Simulation summary

- Al2IrMn in I4/mmm: r2SCAN meta-GGA real part of the dielectric constant at a wavelength of 633 nm 7.7, dielectric loss factor ε″ at 633 nm wavelength 20
- sarcopside Fe3O8P2: HSE06 hybrid DFT largest magnitude of the magnetisation integrated over one Fe-centred atomic sphere 3.50 Bohr magnetons